Simulation summary

diamond (C), Ce$_{\mathrm{C}}$, in the growth that favours it most, with chemical potentials relative to the elements of -1.17 eV for Ce and 0.12 eV for C
functional: r²SCAN with HSE06 band edges
remark: not converged with the cell's size; not checked against measurements
defect formation energy of the +1 charge state for E$_{F}$ at the valence band edge: 17.25 eV
defect formation energy of the 0 charge state for E$_{F}$ at the valence band edge: 18.82 eV
defect formation energy of the -1 charge state for E$_{F}$ at the valence band edge: 23.61 eV
formation energy ΔE$_{f}$ with the Fermi level at the center of the bandgap: 18.82 eV

wurtzite CdSe (P63mc), P on Se's site, in the growth that favours it most, with chemical potentials relative to the elements of -0.24 eV for P and -1.41 eV for Se
functional: r²SCAN+rVV10 with HSE06 band edges
remark: not checked against measurements
defect formation energy of the +3 charge state for E$_{F}$ at the valence band edge: 1.23 eV
defect formation energy of the +1 charge state for E$_{F}$ at the valence band edge: 1.29 eV
defect formation energy of the 0 charge state for E$_{F}$ at the valence band edge: 1.23 eV
defect formation energy of the -1 charge state for E$_{F}$ at the valence band edge: 1.78 eV
formation energy ΔE$_{f}$ with the Fermi level at the center of the bandgap: 0.99 eV

Pb$_{2}$ZrTiO$_{6}$ (#160), N$_{\mathrm{i}}$, with the pure elements as reservoirs
functional: HSE06
remark: a lower state may be missing; the guest may have taken a host atom's site; not checked against measurements
defect formation energy of the -3 charge state for E$_{F}$ at the valence band edge: 10.83 eV

c-BN, Ta$_{\mathrm{B}}$, in the growth that favours it most, with chemical potentials relative to the elements of -0.92 eV for Ta and -0.85 eV for B
functional: r²SCAN with HSE06 band edges
remark: not converged with the cell's size; not checked against measurements
defect formation energy of the +2 charge state for E$_{F}$ at the valence band edge: 4.93 eV
defect formation energy of the +1 charge state for E$_{F}$ at the valence band edge: 7.60 eV
defect formation energy of the 0 charge state for E$_{F}$ at the valence band edge: 11.66 eV
defect formation energy of the -1 charge state for E$_{F}$ at the valence band edge: 17.95 eV
formation energy ΔE$_{f}$ with the Fermi level at the center of the bandgap: 10.50 eV

3C-SiC, Pb$_{\mathrm{C}}$, in the growth that favours it most, with chemical potentials relative to the elements of 0 eV for Pb and -0.59 eV for C
functional: r²SCAN with HSE06 band edges
remark: not converged with the cell's size; an unsure finite-size correction; not checked against measurements
defect formation energy of the +3 charge state for E$_{F}$ at the valence band edge: 6.61 eV

2H-MoS$_{2}$, Mn$_{\mathrm{i}}$, in the growth that favours it most, with chemical potentials relative to the elements of -0.84 eV for Mn
functional: r²SCAN+rVV10 with HSE06 band edges
remark: not converged with the cell's size; a lower state may be missing; not checked against measurements
defect formation energy of the -2 charge state for E$_{F}$ at the valence band edge: 5.22 eV

B-Nb$_{2}$O$_{5}$ (#15), C$_{\mathrm{O}}$, on the 8f site with 2 Nb neighbours at a mean 1.94 Å, in the growth that favours it most, with chemical potentials relative to the elements of 0 eV for C and -3.19 eV for O
functional: r²SCAN with HSE06 band edges
remark: a lower state may be missing; an unsure finite-size correction; not checked against measurements
defect formation energy of the +6 charge state for E$_{F}$ at the valence band edge: -14.50 eV
formation energy ΔE$_{f}$ with the Fermi level at the center of the bandgap: -2.32 eV

α-Si$_{3}$N$_{4}$ (#159), Hf$_{\mathrm{Si}}$, on the 6c site with 4 N neighbours at a mean 1.74 Å, with the pure elements as reservoirs
functional: HSE06
remark: a hybrid suits this metal reservoir poorly; not checked against measurements
defect formation energy of the -4 charge state for E$_{F}$ at the valence band edge: 22.29 eV

HfZrO$_{4}$ (#65), In$_{\mathrm{Zr}}$, in the growth that favours it most, with chemical potentials relative to the elements of -2.98 eV for In and -9.04 eV for Zr
functional: r²SCAN with HSE06 band edges
remark: the host itself is unstable; the chemical potentials are unsure; not checked against measurements
defect formation energy of the +1 charge state for E$_{F}$ at the valence band edge: 2.19 eV
defect formation energy of the -1 charge state for E$_{F}$ at the valence band edge: 2.46 eV
formation energy ΔE$_{f}$ with the Fermi level at the center of the bandgap: -0.19 eV

diamond cubic Si, W$_{\mathrm{i}}$, in the growth that favours it most, with chemical potentials relative to the elements of -0.93 eV for W
functional: r²SCAN with HSE06 band edges
remark: a lower state may be missing; not checked against measurements
defect formation energy of the +2 charge state for E$_{F}$ at the valence band edge: 3.79 eV
defect formation energy of the +1 charge state for E$_{F}$ at the valence band edge: 3.82 eV
defect formation energy of the 0 charge state for E$_{F}$ at the valence band edge: 4.24 eV
defect formation energy of the -1 charge state for E$_{F}$ at the valence band edge: 5.43 eV
formation energy ΔE$_{f}$ with the Fermi level at the center of the bandgap: 4.24 eV

tetragonal BaTiO$_{3}$, W$_{\mathrm{Ti}}$, in the growth that favours it most, with chemical potentials relative to the elements of 0 eV for W and -3.43 eV for Ti
functional: r²SCAN with HSE06 band edges
remark: the perfect host is probably unstable at 0 K; not checked against measurements
defect formation energy of the +2 charge state for E$_{F}$ at the valence band edge: -5.80 eV
formation energy ΔE$_{f}$ with the Fermi level at the center of the bandgap: -2.50 eV

α-GaN, Hf$_{\mathrm{Ga}}$, in the growth that favours it most, with chemical potentials relative to the elements of -2.63 eV for Hf and 0 eV for Ga
functional: r²SCAN with HSE06 band edges + a hydrogenic model with r²SCAN's band mass
remark: not checked against measurements
defect formation energy of the 0 charge state for E$_{F}$ at the valence band edge: 2.05 eV

monoclinic HfO$_{2}$, W$_{\mathrm{i}}$, with the pure elements as reservoirs
functional: HSE06
remark: a lower state may be missing; a hybrid suits this metal reservoir poorly; not checked against measurements
defect formation energy of the +1 charge state for E$_{F}$ at the valence band edge: 3.50 eV
defect formation energy of the 0 charge state for E$_{F}$ at the valence band edge: 7.94 eV

rutile GeO$_{2}$ (#136), P$_{\mathrm{i}}$, with chemical potentials relative to the elements of 0 eV for P
functional: r²SCAN with HSE06 band edges + a hydrogenic model with r²SCAN's band mass
remark: a lower state may be missing; not checked against measurements
defect formation energy of the +2 charge state for E$_{F}$ at the valence band edge: 0.05 eV
defect formation energy of the +1 charge state for E$_{F}$ at the valence band edge: 3.72 eV
defect formation energy of the 0 charge state for E$_{F}$ at the valence band edge: 7.45 eV

2H-WSe$_{2}$, Bi$_{\mathrm{W}}$, with the pure elements as reservoirs
functional: HSE06
remark: a hybrid suits this metal reservoir poorly; not checked against measurements
defect formation energy of the -2 charge state for E$_{F}$ at the valence band edge: 7.07 eV

zinc-blende ZnSe (#216), Au$_{\mathrm{Zn}}$, in the growth that favours it most, with chemical potentials relative to the elements of 0 eV for Au and -1.44 eV for Zn
functional: r²SCAN with HSE06 band edges
remark: not checked against measurements
defect formation energy of the -1 charge state for E$_{F}$ at the valence band edge: 2.19 eV
formation energy ΔE$_{f}$ with the Fermi level at the center of the bandgap: 0.97 eV

wurtzite BeO, Ta$_{\mathrm{Be}}$, with the pure elements as reservoirs
functional: HSE06
remark: not converged with the cell's size; a hybrid suits this metal reservoir poorly; not checked against measurements
defect formation energy of the -3 charge state for E$_{F}$ at the valence band edge: 33.15 eV

monoclinic Ga$_{2}$O$_{3}$, W$_{\mathrm{i}}$, in the growth that favours it most, with chemical potentials relative to the elements of 0 eV for W
functional: r²SCAN with HSE06 band edges
remark: a lower state may be missing; not checked against measurements
defect formation energy of the +2 charge state for E$_{F}$ at the valence band edge: -0.59 eV

alpha-GeTe (R3m), K on Ge's site, in the growth that favours it most, with chemical potentials relative to the elements of -2.15 eV for K and 0 eV for Ge
functional: r²SCAN+rVV10 with HSE06 band edges
remark: not checked against measurements
defect formation energy of the -1 charge state for E$_{F}$ at the valence band edge: 0.76 eV
formation energy ΔE$_{f}$ with the Fermi level at the center of the bandgap: 0.40 eV

β-MoSi2 (P6222), B on Si's site, in the growth that favours it most, with chemical potentials relative to the elements of -0.05 eV for B and -0.03 eV for Si
functional: r²SCAN with HSE06 band edges + a hydrogenic model with r²SCAN's band mass
remark: an unsure finite-size correction; not checked against measurements
defect formation energy of the 0 charge state for E$_{F}$ at the valence band edge: 1.29 eV

As$_{2}$Se$_{3}$ (#12), Ga$_{\mathrm{As}}$, on the 4i site with 6 Se neighbours at a mean 2.68 Å, in the growth that favours it most, with chemical potentials relative to the elements of -1.43 eV for Ga and 0 eV for As
functional: r²SCAN+rVV10 with HSE06 band edges
remark: a lower state may be missing; not checked against measurements
defect formation energy of the -2 charge state for E$_{F}$ at the valence band edge: 2.22 eV

α-AlF3 (R-3c), interstitial Ta, with the pure elements as reservoirs
functional: HSE06
remark: a lower state may be missing; an unsure finite-size correction; a hybrid suits this metal reservoir poorly; not checked against measurements
defect formation energy of the +5 charge state for E$_{F}$ at the valence band edge: -15.26 eV

zinc-blende AlP (F-43m), interstitial As, in the growth that favours it most, with chemical potentials relative to the elements of 0 eV for As
functional: r²SCAN with HSE06 band edges
remark: a lower state may be missing; an unsure finite-size correction; not checked against measurements
defect formation energy of the +5 charge state for E$_{F}$ at the valence band edge: 2.69 eV
defect formation energy of the +4 charge state for E$_{F}$ at the valence band edge: 2.08 eV

hexagonal La$_{2}$O$_{3}$ (#164), Ni$_{\mathrm{La}}$, with the pure elements as reservoirs
functional: HSE06
remark: a hybrid suits this metal reservoir poorly; not checked against measurements
defect formation energy of the -2 charge state for E$_{F}$ at the valence band edge: 12.48 eV
defect formation energy of the -3 charge state for E$_{F}$ at the valence band edge: 17.01 eV